Simulation summary

Formula	Space group	Method	E_form [eV atom⁻¹]	experiment
Pb3CdS4	C2/m	r2SCAN+rVV10	-0.68	-
Sc2GeSe	R-3m	hybrid DFT (HSE06)	-1.38	-
KPtAsS2	P2_1	rev-vdW-DF2	-0.71	-
Y2O2Te	I4/mmm	r2SCAN+rVV10	-3.30	-
Hf12TlPbGe4C6	P-6	DFT (r2SCAN)	-0.81	-
MgBeF4	Cmcm	DFT (PBEsol)	-3.36	-
La6Sn6V5S22	P-1	r2SCAN+rVV10	-1.53	-
BaRu4P3	P4/mmm	DFT (r2SCAN)	-0.77	-
PbBe2Si2O7	Pmn2_1	DFT (r2SCAN)	-2.75	-
CsScO2	P6_3/mmc	DFT (r2SCAN)	-2.80	-
TaAsO4	Pna21	DFT (r2SCAN)	-2.30	-
Sr3CuNb2O9	C2/m	r2SCAN+U+rVV10	-2.96	-
Y4Ga2O9	C2/m	hybrid DFT (HSE06)	-3.07	-
Tl2Ti2O5	C2/m	DFT (r2SCAN)	-2.47	-
Ra2P2S6	P-1	r2SCAN+rVV10	-1.37	-
KZn(NH2)2F	C2/c	hybrid DFT (HSE06)	-0.76	-
KZr2Se3S	Cmcm	r2SCAN+rVV10	-1.59	-
V3Mo2Re4N8	Pmn21	DFT (r2SCAN)	-0.64	-
Ba2MgSnTe4	P2/m	DFT (r2SCAN)	-1.29	-
Al2Te3	Cc	DFT (r2SCAN)	-0.55	Al2Te3 (phase not stated): formation enthalpy = -76.2 kcal/mol (298 K, calorimetry)
Mn2AlSiAs4	I-4	DFT (r2SCAN)	-0.29	-
Ta8SbSe	P4mm	DFT (r2SCAN)	-0.19	-
Ba3HgTe3	P4/nmm	r2SCAN+rVV10	-1.76	-
BaTb2O4	P2_1/m	DFT (r2SCAN)	-3.57	-